{"formula": "monoclinic NbNaS6", "sg": "Cc, #9", "case": "neutral interstitial helium atom, 32-atom supercell, referenced to the pure elements", "xc": "DFT-PBEsol", "formation enthalpy [eV]": 0.27}
{"formula": "orthorhombic Zn5Rh5Sr2", "sg": "Pmmm, #47", "case": "neutral vacancy on the strontium sublattice (next to 12 Rh and 6 Zn), 24-atom supercell, referenced to the pure elements", "xc": "DFT-PBEsol", "formation enthalpy [eV]": 3.73}
{"formula": "scheelite-type ScVO4", "sg": "I41/a", "case": "neutral V vacancy, 24-atom cell, from the pure elements", "xc": "r2SCAN+D3(BJ)", "formation enthalpy [eV]": 15.89}
{"formula": "tetragonal CuAg3", "sg": "P4/nmm, #129", "case": "neutral vacancy on the copper sublattice, Cu-rich limit, 32-atom supercell", "xc": "PET-OMat-S (machine-learned potential)", "formation enthalpy [eV]": 0.55}
{"formula": "tetragonal PtRh3", "sg": "I4/mmm, #139", "case": "neutral vacancy on the rhodium sublattice (site 1 of 2), Pt-rich limit, 32-atom supercell", "xc": "r2SCAN+D3(BJ)", "formation enthalpy [eV]": 1.86}
{"formula": "monoclinic SnCd4S3Te2", "sg": "Cm, #8", "case": "neutral vacancy on the cadmium sublattice (site 4 of 4), 30-atom supercell, referenced to the pure elements", "xc": "DFT-r2SCAN", "formation enthalpy [eV]": 0.70}
{"formula": "cubic Mn4MoV", "sg": "F-43m, #216", "case": "neutral vanadium-on-molybdenum antisite defect, 24-atom supercell, referenced to the pure elements", "xc": "DFT-r2SCAN", "formation enthalpy [eV]": -0.14}
{"formula": "In6N2P3Sb", "sg": "Pm", "case": "neutral N vacancy (site 2 of 2), 24-atom cell, from the pure elements", "xc": "optB88-vdW", "remark": "doubtful: it includes the strain energy of another functional's geometry", "formation enthalpy [eV]": 0.69}
{"formula": "monoclinic ZrPbK2Se4", "sg": "P2/m, #10", "case": "neutral selenium self-interstitial, 32-atom supercell, referenced to the pure elements", "xc": "MACE-MPA-0 (machine-learned potential)", "formation enthalpy [eV]": 1.02}
{"formula": "tetragonal Al3Zr12Hf", "sg": "P4/mmm, #123", "case": "neutral vacancy on the zirconium sublattice (site 1 of 5), 32-atom supercell, referenced to the pure elements", "xc": "WC", "remark": "doubtful: it includes the strain energy of another functional's geometry", "formation enthalpy [eV]": 2.65}
{"formula": "rhombohedral Ag3Pt3Te8", "sg": "R-3m, #166", "case": "neutral tellurium-on-silver antisite defect (6-fold site), 28-atom supercell, referenced to the pure elements", "xc": "DFT-r2SCAN", "remark": "doubtful", "formation enthalpy [eV]": 0.53}
{"formula": "La2Ir2Cu", "sg": "C2/m", "case": "neutral Cu-on-Ir antisite, 30-atom cell, from the pure elements", "xc": "PET-OMAD-S (machine-learned potential)", "formation enthalpy [eV]": 0.28}
{"formula": "hexagonal Pb3Zr5P", "sg": "P6_3/mcm, #193", "case": "neutral vacancy on the zirconium sublattice (8-fold site), 36-atom supercell, referenced to the pure elements", "xc": "BEEF-vdW", "remark": "doubtful: it includes the strain energy of another functional's geometry", "formation enthalpy [eV]": 1.70}
{"formula": "triclinic TiLi2Cs2O4", "sg": "P-1, #2", "case": "neutral vacancy on the lithium sublattice (4-fold site), 36-atom supercell, referenced to the pure elements", "xc": "DFT-PBEsol", "formation enthalpy [eV]": 4.28}
{"formula": "monoclinic Ga3Cu4ScO8", "sg": "P2/m, #10", "case": "neutral vacancy on the oxygen sublattice (site 2 of 4), 32-atom supercell, referenced to the pure elements", "xc": "BLYP", "remark": "doubtful: it includes the strain energy of another functional's geometry", "formation enthalpy [eV]": 4.24}
{"formula": "2H-SnS2", "sg": "P-3m1", "case": "neutral S-on-Sn antisite, 27-atom cell, S-rich", "xc": "r2SCAN+rVV10", "remark": "doubtful: it includes the strain energy of another functional's geometry", "formation enthalpy [eV]": 1.58}